compound & system & functional & remark & result \\
\hline
elementary step *SiBrCl2 → *SiCl2 + *Br on tetragonal-phase MoSi2(110) with mixed Mo/Si termination & - & rev-vdW-DF2 & this method missed its lab check & activation energy (Ea) relative to the adsorbed reactant state 0.05 eV \\
reaction Ir(CH2CHCHCH2)(Cp)* → Ir(Cp)* + CH2CHCHCH2* on Ir(211) precovered with 7.7 CO per nm² & A = 1.82 nm² & r2SCAN+rVV10//rev-vdW-DF2 & the same calculation in rev-vdW-DF2 missed its lab check on clean surfaces' barriers; the saddle has no imaginary mode on a rigid slab & activation energy (Ea) relative to the adsorbed reactant state 0.26 eV; ETS relative to the gas-phase reactant -3.19 eV; change in transition-state energy from the clean surface, with both energies relative to the gas 1.75 eV \\
reaction Pt(CH3)3(Cp)* → Pt(CH3)3* + (Cp)* on Si-terminated PtSi(011) (axes b < a < c) precovered with 5.7 Cl per nm² & A = 1.58 nm² & r2SCAN+rVV10//rev-vdW-DF2 & the same calculation in rev-vdW-DF2 missed its lab check on clean surfaces' barriers; the surface itself rearranges; the layer rearranges into a higher form than its reference, and a lower one may exist; DFT didn't follow the whole path & activation energy (Ea) relative to the adsorbed reactant state 1.11 eV; ETS relative to the gas-phase reactant 0.63 eV \\
reaction Zr(Cp)* → Zr* + (Cp)* on Al-terminated D023-ZrAl3(110) & - & r2SCAN+rVV10//rev-vdW-DF2 & the same calculation in rev-vdW-DF2 missed its lab check & activation energy (Ea) relative to the adsorbed reactant state 2.71 eV \\
the reaction CH2N(CH2)CH2* → CH2N(CH)CH2* + H* on Pt(111) & - & RPBE//rev-vdW-DF2 & - & activation energy (Ea) relative to the adsorbed reactant state 1.73 eV \\
the reaction SiH3CH3* → CH3* + SiH3* on Si-terminated NiSi2(111) precovered with 1.7 PF3 per nm² & 1.15 nm² cell & rev-vdW-DF2 & this method missed its lab check on clean surfaces' barriers & activation energy (Ea) relative to the adsorbed reactant state 1.57 eV; ETS relative to the gas-phase reactant 1.24 eV \\
reaction Ru(dmbd)* → Ru* + dmbd* on Al/Ru-terminated RuAl(110) & dmbd: 2,3-dimethylbutadiene & RPBE//rev-vdW-DF2 & a much lower path may exist; DFT didn't follow the whole path & activation energy (Ea) relative to the adsorbed reactant state 1.62 eV \\
transfer of one oxygen atom from HCO* to the surface, leaving CH*, on CoAl(110) (Al/Co-terminated, 3.3 preadsorbed Al(CH3)/nm²) & A = 0.91 nm² & optB88-vdW//rev-vdW-DF2 & the same calculation in rev-vdW-DF2 missed its lab check on clean surfaces' barriers; the program warned about an electronic state & activation energy (Ea) relative to the adsorbed reactant state 0.49 eV; Ea of the reverse step, with the products adsorbed apart as the reference 1.32 eV; change in transition-state energy from the clean surface, with both energies relative to the gas 0.02 eV \\
reaction Ru(cymene)(chd)* → Ru(cymene)* + chd* on Ru(0001) precovered with 3.8 NH per nm² & 1.59 nm² cell, chd: 1,3-cyclohexadiene, cymene: p-cymene & r2SCAN+rVV10//rev-vdW-DF2 & the same calculation in rev-vdW-DF2 missed its lab check on clean surfaces' barriers; the path may rise further; only an estimate, as no saddle converged & activation energy (Ea) relative to the adsorbed reactant state 1.16 eV \\
surface reaction Rh(CH2CHCH2)3_ads → Rh(CH2CHCH2)2(CH2CHCH)_ads + H_ads on Rh(211) with 7.9 × 10¹⁴ cm⁻² of preadsorbed NH & A = 1.78 nm² & rev-vdW-DF2 & this method missed its lab check on clean surfaces' barriers; an adsorbed state may be short-lived; the layer rearranges into a higher form than its reference, and a lower one may exist; the barrier may be too low, as DFT didn't follow the whole path & activation energy (Ea) relative to the adsorbed reactant state 1.12 eV \\
reaction SiHCl3* → SiHCl2* + Cl* on Si-terminated MnP-type RhSi(011) (axes b < a < c) precovered with 7.6 Cl per nm² & A = 1.58 nm² & r2SCAN+rVV10//rev-vdW-DF2 & the same calculation in rev-vdW-DF2 missed its lab check on clean surfaces' barriers; the layer rearranges into a higher form than its reference, and a lower one may exist & activation energy (Ea) relative to the adsorbed reactant state 2.17 eV; ETS relative to the gas-phase reactant 1.82 eV \\
SiF3N(CH3)2(ads) → N(CH3)2(ads) + SiF3(ads) on mixed-terminated (Co/Si) CoSi2(110) & - & r2SCAN+rVV10//rev-vdW-DF2 & the same calculation in rev-vdW-DF2 missed its lab check; a lower path, on which other bonds change too, may exist & activation energy (Ea) relative to the adsorbed reactant state 0.68 eV; ETS relative to the gas-phase reactant -0.06 eV \\
*AlH2I → *AlH2 + *I on Ni2Al3(10-11) (Al-terminated) & - & rev-vdW-DF2 & this method missed its lab check & activation energy (Ea) relative to the adsorbed reactant state 0.20 eV; ETS relative to the gas-phase reactant -2.32 eV \\
reaction SiH3CH3* → CH3* + SiH3* on Si-terminated C54-TiSi2(111) precovered with 10.3 CH3 per nm² & A = 1.36 nm² & rev-vdW-DF2 & this method missed its lab check on clean surfaces' barriers; the surface itself rearranges; the layer rearranges into a lower form than its reference; the layer has a lower arrangement that the search missed; counts from the reactant's rearranged layer; may include a further rebuilding of the surface; the barrier may be too low, as DFT didn't follow the whole path & activation energy (Ea) relative to the adsorbed reactant state 3.01 eV \\
dissociation of adsorbed MoO2Cl2 into adsorbed MoO2Cl and adsorbed Cl on the Si-terminated (110) surface of Mo3Si precovered with 7.4 Cl per nm² & A = 1.35 nm² & optB88-vdW//rev-vdW-DF2 & the same calculation in rev-vdW-DF2 missed its lab check on clean surfaces' barriers; the layer rearranges into a higher form than its reference, and a lower one may exist; the barrier may be too high, as the path starts above the reactants' lowest state; the saddle is mainly another motion than the bond's breaking & activation energy (Ea) relative to the adsorbed reactant state 1.50 eV \\
Cl transfer to the surface (SiHCl3* → SiHCl2* + Cl*) on the Si-terminated NbSi2(10-12) slab with a preadsorbed Br layer of 6.5 atoms nm⁻² & A = 1.53 nm² & RPBE//rev-vdW-DF2 & the surface itself rearranges; the layer rearranges into a higher form than its reference, and a lower one may exist; the reactant is unbound in this method, so this means little & activation energy (Ea) relative to the adsorbed reactant state 3.69 eV \\